Calculated properties

orthorhombic tantalum titanium nitride (TaTiN2) [Pmma, No. 51] | optB86b-vdW | average volume per atom: 10.3 Å³ per atom
Ba5Sb2OTe [P4/mmm] | DFT-PBEsol | E_form: -1.59 eV per atom